First-principles data

Crystal; Space group; Case; Functional; Remark; Result
hexagonal Pd2Si; P-62m, No. 189; -; RPBE + Boltzmann transport; "the same calculation in r2SCAN missed its lab check; the phonons aren't converged"; "phonon-limited resistivity at 673 K (along a) 62.8 μΩ cm; phonon-limited resistivity at 673 K (along c) 46.7 μΩ cm; phonon-limited resistivity at 673 K (averaged over directions) 56.3 μΩ cm"
GaN; P63mc; wurtzite structure, in shear on (0001) along [2-1-10], other stresses relaxed; r2SCAN; this method missed its lab check; "ideal shear strength (first peak of the true stress) 19.6 GPa; ratio of the ideal strength to the shear modulus 0.202"
H-covered 4H-SiC(11-20); -; reaction H(g) + H* → H2(g) (abstraction by a radical) at a surface Si atom, 1.07 nm² cell; rev-vdW-DF2//r²SCAN+rVV10; not checked against measurements; "reaction energy (from the separated reactants to the separated products) -0.88 eV; reaction energy (from the separated reactants to the adsorbed products, before desorption) -0.95 eV; desorption energy of the gaseous product 0.07 eV"
bare (001) face of TiSi2 in the C54 structure (Strukturbericht notation); -; "tetrakis(dimethylamido)hafnium adsorbed on a full inhibitor layer of acetic acid (bound by AcOH → C2H3O2* + H*; 3.2 per nm²), 1.57 nm² cell, gas at 10 Pa"; transition-state theory on rev-vdW-DF2//r²SCAN+rVV10; "not checked against measurements; the slab has a lower form; with estimated vibrations"; log10 of the equilibrium fractional coverage by the intact molecule, ignoring reactions (250 °C) -8.5
an extra Tl atom in hydrogenated amorphous silicon carbonitride (SiCN:H) with 39% H; -; charge 0, mean over cells' lowest sites; r2SCAN; the glass is a bond-switching model; "Bader charge of Tl 0.22 e; net spin moment 1 μB"
orthorhombic NiSi; Pnma, No. 62; randomly placed Pt atoms on Ni sites, 6.2 per 100 lattice sites, or 12% of the Ni sites, atoms at rest, averaged over directions; r²SCAN + Kubo-Greenwood on PBEsol geometries; not checked against measurements; "residual resistivity 12.5 μΩ cm; residual resistivity per defect concentration 2.0 μΩ cm per % of sites"
bare TiN(100) versus amorphous Si3N4 with 4.3 NH2 and 4.3 NH per nm²; -; "initial uptake of bis(ethylcyclopentadienyl)ruthenium after the inhibitor aniline (100 Pa; a layer with a one-molecule gap in each cell wherever it stays), precursor at 10 Pa"; transition-state theory on rev-vdW-DF2//r²SCAN+rVV10 (no better than guessing on published processes); "this method missed its lab check on sticking probabilities; first steps on ideal surfaces, not a film's selectivity; one patch of a glass that a learned potential made; the slab has a lower form; this approach missed its lab check on selectivity; uptake on Si3N4 is rough; uptake on TiN(100) may be too low"; "log10 of the uptake rate on TiN(100) over that on Si3N4 (150 °C) -33.3; log10 of the uptake rate on TiN(100) over that on Si3N4 (250 °C) -26.9; log10 of the uptake rate on TiN(100) over that on Si3N4 (350 °C) -22.4"
a 4-atom Cu cluster on Si(110), with one H on each top Si atom; -; lowest form found, unreacted with the surface; rev-vdW-DF2; "the same calculation in r2SCAN+rVV10 missed its lab check; rests on an intact structure that is metastable against reacting with the surface"; "binding energy per atom against isolated adatoms (positive if bound) 0.75 eV; energy to detach one atom as an isolated adatom 1.37 eV; energy per atom relative to the bulk metal 1.50 eV; binding energy per atom against free atoms (positive if bound) 2.10 eV; energy to split into adsorbed clusters of 2 and 2 atoms 1.32 eV"
pristine In–O bond near the a-Al2O3/bixbyite In2O3(001) interface; -; 0.3 Å into the amorphous Al2O3 from interface 1, total charge 0, reaction: In-O + H2 → In-H + H-O; r²SCAN+rVV10; "one path at one site in one model; the bonds that change differ from those named; not checked against measurements"; forward barrier 0.23 eV
amorphous Si3N4 with NH2 and NH surface densities of 4.3 and 4.3 nm⁻², respectively; -; "C atom (bonded to H, N and C; one of 2 alike) of intact adsorbed pyridine, coverage 0.86 per nm²"; r²SCAN ΔSCF on r²SCAN+rVV10 geometries; "not checked against measurements; one small patch, and a learned potential made the glass; the surface is metastable, as it has a lower form"; initial-state part of the C 1s shift (relative to C bonded to H, N and C in gaseous pyridine) 0.24 eV
α-Al2O3; R-3c, No. 167; substitutional Ca impurity at the Al site; HSE06; "a lower state may be missing; a charge may not be stable; the host's gap may be too narrow; not checked against measurements"; "transition level above valence band (0/-1) 0.95 eV; transition level below conduction band (0/-1) 7.16 eV"
the gas-phase dissociation TaCl3Br⁺ → TaCl2Br⁺ + Cl; -; -; ωB97M-V//ωB97X-D3(BJ); not checked against measurements; dissociation energy at 0 K 4.70 eV
gas-phase dissociation Ru(chd)(CO)2 → Ru(chd)(CO) + CO; -; chd: 1,3-cyclohexadiene; r²SCAN-D4//ωB97X-D3(BJ); not checked against measurements; bond dissociation energy at 0 K 2.17 eV
solid Zr(C5H5)(NMe2)2Cl; -; molecular crystal, space group P21/c, 4 formula units per primitive cell, hypothetical packing copied from the Ti analogue; rev-vdW-DF2; "this method missed its lab check on differences between like compounds; this functional's sublimation energies depend on the pseudopotentials"; "static sublimation energy (no vibrations) 98.1 kJ/mol; sublimation enthalpy at 298 K (estimated as the static energy minus 2RT) 93.1 kJ/mol; energy to separate the crystal into unrelaxed molecules 104.1 kJ/mol; energy change of a free molecule on relaxing from its shape in the crystal -6.0 kJ/mol"
low-density a-InGaZnO4 (ρ = 5.53 g/cm³); -; "O atom (neighbours Ga at 1.86 Å (which has 4 O), Zn at 1.98 Å (2 O), Zn at 2.01 Å (5 O), In at 2.30 Å (5 O); 3.09 Å from the defect) at an O vacancy (charge +1; the missing O was bonded to 2 In, 1 Ga and 1 Zn; nearest metals Zn at 1.7 Å, Ga at 1.9 Å, In at 2.3 Å, In at 2.7 Å and Zn at 3.8 Å)"; r2SCAN; "a learned potential made the glass; this form is never the stable one in HSE06"; "net s spin on the atom (in its PAW sphere) 0.004 electrons; net p spin on the atom (in its PAW sphere) 0.058 electrons"
gaseous RuF2(OH); -; name: difluoro(hydroxo)ruthenium; ωB97X-D3(BJ); -; "Ru-F distance (center to ligand) 1.859 Å; Ru-O distance 1.862 Å; F-Ru-F angle 161 degrees; smallest F-Ru-O angle 99 degrees; largest F-Ru-O angle 100 degrees"
YAG (Y3Al5O12); Ia-3d, No. 230; substitutional Ru impurity at the Al site, on the 16a site with 6 O neighbours at a mean 1.92 Å; G₀W₀@r²SCAN + r²SCAN relaxation energies; "less sure for a partly filled d or f shell; the host's gap may be too narrow; not converged with the cell's size; not checked against measurements"; transition level above valence band (0/-1) 5.11 eV
gas-phase reaction CI3 → CI2 + I; -; -; a collision-limit estimate on CCSD(T)//PBE0-D3(BJ); not checked against measurements; "log10 of an upper bound on the high-pressure rate constant in s⁻¹ (200 °C) -3.4; log10 of an upper bound on the high-pressure rate constant in s⁻¹ (300 °C) 0.0; log10 of an upper bound on the high-pressure rate constant in s⁻¹ (400 °C) 2.4"
Al(CH3)2F on Al-terminated Al3Ti(110); -; -; RPBE//rev-vdW-DF2; "the same calculation in rev-vdW-DF2 missed its lab check on binding energies; some starts fell apart, so it may be short-lived"; "harmonic free energy of adsorption at 10 Pa (200 °C) 0.76 eV; harmonic free energy of adsorption at 10 Pa (300 °C) 1.03 eV; harmonic free energy of adsorption at 10 Pa (400 °C) 1.30 eV"
Pd-site Ru in amorphous Pd80Si20; -; mean over sites; RPBE on r²SCAN geometries; "not checked against measurements; a learned potential made the glass; the electronic state varies in some hops; other atoms move most in some hops; some hops don't start from their lowest state; only 2 sites gave a value; sites were chosen for an easy hop of the host's atom"; barrier to hop into a neighbouring Pd vacancy 0.28 eV
F-43m 3C-SiC with B impurities filling 3.7% of the C sites (N_B = 1.8×10²¹ cm⁻³); -; periodic array of neutral dopants, at the undoped r2SCAN lattice, no spin-orbit coupling; r2SCAN; "not checked against measurements; its carriers are neither clearly free nor bound"; "shift of the conduction band edge on doping (aligned at the host's cores) 0.085 eV; spectral weight kept by the conduction band edge 99 %; share of the conduction band edge on B 1.4 %; spin splitting of the conduction band edge (minority minus majority) 0.008 eV"
cubic Al3Sc; Pm-3m, No. 221; randomly placed interstitial H atoms, 2.9 per 100 lattice sites, begun on the site that a DFT search chose; PBEsol; the interstitials may not be on their most stable site; density of states at the Fermi level 0.34 states/(eV atom)
aqueous conversion of [Zn(C2H2O2S)(H2O)4] (octahedral, singlet, ligand bound by 1 carboxyl O and 1 thiol S) to [Zn(C2H2O2S)(H2O)3] (trigonal bipyramidal, singlet, ligand bound by 1 carboxyl O and 1 thiol S); -; "balanced by liquid water; ligand, in any protonation state: thioglycolate"; PBE0-D3(BJ)/SMD//B3LYP-D4 with no outer waters; not checked against measurements; standard Gibbs energy change at 25 °C -13.4 kJ/mol
an extra Ga atom in amorphous Si4O5N2; -; charge 0, mean over cells; DD-PBE0 on r²SCAN geometries; "not checked against measurements; a learned potential made the glass; charge or spin leaves the guest in some cells; a lower path may be missing"; barrier to migrate 10 Å from its lowest site 3.31 eV
O adsorbed on clean Al(100), coverage 12.6 nm⁻²; -; 1.27 nm² cell; rev-vdW-DF2//r²SCAN+rVV10; "a rebuilt layer, which a real surface needn't reach; r2SCAN+rVV10 missed its lab check on level shifts"; "work function 4.04 eV; change in work function from the unmodified surface -0.40 eV"
reaction Al(N(CH3)2)(dmap)* → Al(N(CH3)2)* + dmap* on Al/Ni-terminated NiAl(110); -; dmap: 1-dimethylamino-2-propoxide; rev-vdW-DF2; "a much lower path may exist; DFT didn't follow the whole path"; "Al-N distance in the transition state (breaking bond) 3.27 Å; magnitude of the transition state's imaginary frequency (rigid slab) 35 cm-1; net Bader charge on the adsorbate in the transition state -0.11 e; zero-point correction to the forward barrier -0.09 eV"
R-type WS2/MoS2 heterobilayer (WS2 on top) with AbA CaC stacking; -; sites lettered from the bottom, anions in capitals, strained to a common lattice, in an applied vertical field D/ε0, positive upward, atoms held fixed; r²SCAN+rVV10; not checked against measurements; "energy relative to AbA BcB stacking at -2 V/nm 0.13 meV per unit cell; energy relative to AbA BcB stacking at -1 V/nm -0.39 meV per unit cell; energy relative to AbA BcB stacking at -0.4 V/nm -0.70 meV per unit cell; energy relative to AbA BcB stacking at 0 V/nm -0.90 meV per unit cell; energy relative to AbA BcB stacking at 0.4 V/nm -1.11 meV per unit cell; energy relative to AbA BcB stacking at 1 V/nm -1.42 meV per unit cell"
RuCl2(CO)3* dissociation into RuCl2(CO)2* and CO* on Ru(0001); -; -; r²SCAN+rVV10//rev-vdW-DF2; this method puts whole depositions too far uphill; reaction energy (each species adsorbed separately) -0.75 eV
aqueous cleavage of the Hf-N bond of Hf(NH2)3-NHHf(NH2)3 (a cluster model of a nitrogen-rich nitride of Hf) by HF; -; 3 further explicit waters, etchant at 1 mol/L, a path on which the metal first binds the new group; r²SCAN-D4/SMD//B3LYP-D4; "this method missed its lab check; includes the metal's uptake of water; the metal may hold too few waters; forms with a further bridge, which can be much lower, were left out"; "Gibbs energy of the reactant complex relative to the separated reactants (25 °C) -375.1 kJ/mol; Gibbs energy of the first transition state relative to the separated reactants (Hf-F forms, 25 °C) -370.4 kJ/mol; Gibbs energy of the intermediate relative to the separated reactants (with the bond whole and a new group other than water on the metal, 25 °C) -442.0 kJ/mol; Gibbs energy of the second transition state relative to the separated reactants (Hf-N breaks, 25 °C) -401.9 kJ/mol; Gibbs energy of the product complex relative to the separated reactants (25 °C) -410.1 kJ/mol"
Hf0.5Zr0.5O2:Mg (Pca2₁, 6.25% cation-site substitution, 3.12% of O sites vacant for charge balance); -; (001) film at +2% biaxial strain, one quasi-random Hf15Zr15Mg2O62 cell, single domain, axis 1 the long one and 3 along the polarization as counted from fluorite; r²SCAN+rVV10; -; "clamped-ion piezoelectric constant e33 0.50 C/m²; internal-strain part of the piezoelectric constant e33 -1.90 C/m²; clamped-ion elastic constant C33 416 GPa"
silicon nitride wet-etch step in which aqueous H3O⁺ breaks the Si-N bond of the model cluster Si(NH2)(OH)2-NH2 by acid hydrolysis; -; 3 further explicit waters, etchant at 1 mol/L, associative path; ωB97M-V/SMD//B3LYP-D4; this method missed its lab check; "electronic energy of the reactant complex relative to the separated reactants -92.1 kJ/mol; electronic energy of the first transition state relative to the separated reactants (Si-O forms) -71.3 kJ/mol; electronic energy of the first intermediate relative to the separated reactants (adduct) -98.7 kJ/mol; electronic energy of the second transition state relative to the separated reactants (H transfer) -86.1 kJ/mol; electronic energy of the second intermediate relative to the separated reactants (adduct) -87.4 kJ/mol; electronic energy of the third transition state relative to the separated reactants (2 H transfers) -80.7 kJ/mol"
wurtzite AlN; P6_3mc, No. 186; Al on the N site, charge -1, spin 1/2, about Cs symmetry, nucleus: Al with 3 N at 1.87 to 1.91 Å and 1 Al at 2.27 Å, 2.27 Å from the atom with the most spin, mean of 2 alike; DD-PBE0 on HSE06 geometries; -; "quadrupole coupling eQVzz/h of ²⁷Al 2.65 MHz; net spin on the atom (in its Voronoi cell) 0.157 electrons"